DFT results

gas-phase dissociative ionization e⁻ + Rh(thd)(CO) → Rh(CO) + thd⁺ (rearranged) + 2 e⁻, thd: 2,2,6,6-tetramethyl-3,5-heptanedionato; PBE0-D3(BJ)//ωB97X-D3(BJ) (remark: not checked against measurements); thermochemical threshold at 0 K 9.62 eV
dissociative electron ionisation of isolated Co(SiCl3)(CO)3 (products: Co(CO)3, SiCl3⁺, 2 e⁻); ωB97M-V//ωB97X-D3(BJ) (remark: not checked against measurements; the double hybrid and the other functionals disagree); thermochemical threshold at 0 K 9.97 eV